Computed values

compound & space group & system & theory & remark & calculated band gap [eV] & observed \\
\hline
ScRh2NiB & P4/mmm & -1.5% biaxial strain in the (110) plane & TM & - & 0.00 & - \\
2H-CuScO2 & - & - & HSE06 & - & 3.88 & CuScO2 (phase not stated): optical gap 3.3 eV \\
Ga2Cu2GeO6 & C2/m, No. 12 & at 9 GPa & DD-r2SCANH & - & 3.56 & - \\
Ag2BaSiTe4 & I222, No. 23 & - & GGA-PBEsol & - & 0.00 & - \\
CdSr2O3 & Immm, No. 71 & - & HSE06 & - & 1.90 & - \\
Rb2KInI2Br2 & P2/m & - & mTASK & - & 5.05 & - \\
RuLaBa2O6 & P-1, No. 2 & - & HSE06 & not the ground state & 2.21 & - \\
CoMn3 & Pm-3m, No. 221 & on the lattice of Mn3Ir & LAK & - & 0.00 & - \\
MoZnSrBaO6 & F-43m, No. 216 & - & HSE06 & - & 3.72 & - \\
ordered GaP0.5As0.5 & P21/m, No. 11 & - & sX-LDA & - & 0.74 & GaP0.5As0.5 (alloy, F-43m): band gap 2.05 eV \\
Pb3Zn2S2Se3 & R3m & - & LC-ωPBE & - & 5.27 & - \\
Ga2AlB2N5 & R3m & - & HSE06 & - & 4.02 & - \\
rutile GeO2 & P42/mnm, No. 136 & +5.4% shear strain between [001] and [100] & HSE06 & - & 3.80 & unstrained GeO2 (rutile, P42/mnm): band gap 4.68 eV \\
W2CSi & Pmn21, No. 31 & - & r2SCAN+SOC & - & 0.00 & - \\
TaScSr2O6 & P4/mmm, No. 123 & - & SOGGA & - & 2.79 & - \\
Pt2Ru2Ti3HfSb4 & C2, No. 5 & - & HSE06 & - & 1.56 & - \\
TiCsO6Cl & P312, No. 149 & +1.2% biaxial strain in the (0001) plane & B1WC & - & 2.65 & - \\
PbMg2GeP4 & I-4, No. 82 & - & HSE06 & - & 1.65 & - \\
Ga3AlRb4Si2Ge2 & Imm2, No. 44 & - & SCAN & - & 0.25 & - \\
TaNb3C4 & Pm-3m & - & HSE03 & - & 0.00 & - \\
enargite-type Cu3PS4 & - & -1% biaxial strain in the (010) plane & B3PW91 & - & 2.66 & - \\
Ag3AuO2 & R-3m & - & HSEsol & - & 1.51 & - \\
Fe2Pr & Fd-3m, No. 227 & - & GGA-PBEsol & doubtful & 0.00 & - \\
MgCd3S4 & P3m1 & - & HSE06 & - & 2.54 & - \\